At the DFT-r2SCAN level, AgAuZr₄(1 1 0) in #123 (4.6 Å film) shows a mean nearest-neighbour (NN) spacing of 2.844 Å, an extent of the slab's atomic coordinates along the surface normal of 2.700 Å and a shortest interatomic distance d_min of 2.833 Å. At the DFT-r2SCAN level, In3Ga2P2As3 in Cm shows a lattice constant a of 13.71 Å, a unit-cell edge length b of 4.122 Å and a c lattice constant of 10.13 Å. According to DFT (LDA), Ga₆InN₄Sb₃ in #8 has a density of states N(E) averaged over approximately EF ± 0.4 eV of 0.229 states/eV per atom. At the DFT-HSE06 level, TiRhCu2 in I4/mmm shows a density of states N(E) averaged over approximately EF ± 0.2 eV of 0.310 states/eV per atom and a ⟨vF⟩ of 5.343 10⁵ m/s. According to DFT-PBEsol, a neutral vacancy on the Zn sublattice (V_Zn) (12-fold site) in Zn₈Pd₄Y in #12 (26-atom cell, from the pure elements) has a defect formation energy of 1.46 eV. According to SevenNet-l3i5 (machine-learned potential), Ba2IrO6 in Fm-3m has a compression modulus of 48 GPa. At the SG4 level, Mg₃Ag₂Y₂ in #12 shows an average volume per atom of 22.8 Å^3/atom. According to PET-OMAD-S (machine-learned potential), Pt₂La₃CaSi₂ in #6 has a G_VRH of 22.98 GPa, a VRH Young's modulus of 62.49 GPa, a Γ-point frequency of the computational cell's topmost phonon branch of 314.3 cm⁻¹, a mixing energy relative to Ca₂PtSi and La₂PtSi in the P21/m structure of -16.90 meV/atom, a Poisson's ratio from the Hill-averaged bulk and shear moduli of 0.359 and an isotropic aggregate VP of 3.717 km s⁻¹. According to PBEsol+DMFT, Mo substituting for Fe (Mo_Fe) in iron monoboride in #63 (1 in 12) has a largest screened d-shell local moment in the paramagnetic phase of 1.139 μB and a largest equal-time local magnetic moment of any d shell of 1.994 μB. According to DFT-r2SCAN, Ge substituting for vanadium (Ge_V) in α-trizinc divanadate (1 in 4) has a lattice constant a of 6.028 Å, a unit-cell edge length b of 11.52 Å, a c lattice constant of 8.245 Å, a ⟨dNN⟩ (dopant site, 4-fold coordination) of 1.774 Å and a ΔV/V (per-atom volumes) of -0.583 %. According to r²SCAN+D3(BJ), SnZrS₄ in #11 has a formation energy of -1.21 eV per atom. According to r²SCAN+SOC, InY₂N(0 0 1) in #63 (12.0 Å film) has a computed band gap of 0.00 eV.